First-principles data

DFT-r2SCAN run on CuNi4Pd4 [I4/mmm] finished: bulk modulus = 192 GPa
rev-vdW-DF2 run on Ba2Sb2Te3 [R-3m] finished: net moment = 0.0 μB per atom